Calculated properties

Measurements on Cu1 Te2 Tl1 (phase not stated) find a formation enthalpy of -72.6 kJ/mol (298 K, EMF). Cu1 Te2 Tl1 (P-4m2, tetragonal) was studied in WC, where its ΔHf equals 0.01 eV per atom.
Al2BiSbO8 (Immm) was studied in r2SCAN, where its ΔHf equals -2.12 eV per atom.
Within r2SCAN, Al1 Cu1 Ga4 Te8 (P-42m, tetragonal) is found to have a ΔHf of -0.42 eV per atom.
Pt1 Ru8 (I4/mmm, tetragonal) was studied in r2SCAN, where its ΔHf equals 0.07 eV per atom.
Within optB88-vdW, Al5 Sn3 (P4/mmm, tetragonal) is found to have a ΔHf of 0.20 eV per atom.
Hf6AlGaP (P-6) was studied in HSE06, where its ΔHf equals -0.67 eV per atom.
Within OFR2, Au1 Ni2 Te6 (P-31m, trigonal) is found to have a ΔHf of -0.19 eV per atom.
Within MACE-MPA-0 (machine-learned potential), Re1 Ru4 V5 (P4/mmm, tetragonal) is found to have a ΔHf of -0.26 eV per atom.
Fe1 Ir4 Si2 (R-3m, rhombohedral) was studied in PBEsol, where its ΔHf equals -0.42 eV per atom.
Ag4 Al1 Mg5 (P4/mmm, tetragonal) was studied in r2SCAN, where its ΔHf equals -0.15 eV per atom.
Cr2MoSe4Te2 (P3m1) was studied in r2SCAN+rVV10 (remark: not the ground state; doubtful), where its ΔHf equals -0.33 eV per atom.
Co1 Cu1 Ir1 Ti1 (F-43m, cubic) was studied in RPA@PBEsol (remark: doubtful: it includes the strain energy of another functional's geometry), where its ΔHf equals -0.20 eV per atom.
Ag1 Ga3 Sr1 (I4mm, tetragonal) was studied in SCAN+rVV10, where its ΔHf equals -0.45 eV per atom.
Mg1 Mo1 O6 Sr2 (P-1, triclinic) was studied in PBEsol, where its ΔHf equals -2.72 eV per atom.
Within PET-OMat-S (machine-learned potential), Bi2 Ce1 La1 Ni2 (P-4m2, tetragonal) is found to have a ΔHf of -0.64 eV per atom.
Within PBEsol, B1 Ni1 Rh2 Sc1 (P4/mmm, tetragonal) is found to have a ΔHf of -0.72 eV per atom.